Simulation summary

lone Ir ad-atom on Pt(100) by r²SCAN+rVV10 (remark: this method missed its lab check on metal adatoms; functionals disagree on its spin) => adsorption energy from the free atom (negative if bound) -6.199 eV
monoclinic IGZO (InGaZnO₄) in P2/m, W substituting for In neighboring Li substituting for Zn, Ga and Zn ordered in rows, charge 0, spin 1, on the In site with 6 O at a mean 2.19 Å, about C1 symmetry, nucleus: In with 6 O at 2.15 to 2.25 Å, 3.3 Å from the atom with the most spin by DD-PBE0 on HSE06 geometries (remark: sensitive to the k-mesh; the isotropic part lacks core polarization) => isotropic ¹¹⁵In hyperfine coupling a 290 MHz, axial ¹¹⁵In hyperfine coupling b (A∥ = a + 2b) 3.11 MHz
β-Si₃N₄(0001) terminated with 6.0 OH and 6.0 NH groups per nm², reaction O-H* + AlMe3 → O-AlMe2* + CH4 (first ligand exchange), 1.50 nm² cell by HSE06-D3(BJ)//r²SCAN+rVV10 with a ωB97M-V cluster correction (remark: not checked against measurements) => adsorption energy before reaction (negative if bound) -1.20 eV, reaction energy (from the separated reactants to the separated products) -2.04 eV, reaction energy (from the separated reactants to the adsorbed products, before desorption) -2.32 eV, desorption energy of the gaseous product 0.28 eV
O vacancy with 2 H atoms added near the interface between amorphous SiO₂ and β-Ga₂O₃(-201), 1.0 Å into the β-Ga2O3 from interface 1 by DFT-HSE06 (remark: one site in one model; shallow levels aren't counted; the passivant doesn't stay bonded at the defect; includes a wider rearrangement of the stack; its depth differs with its charge) => stable charge with the Fermi level at the VBM of β-Ga2O3 4 e, stable charge with the Fermi level at the CBM of β-Ga2O3 0.00 e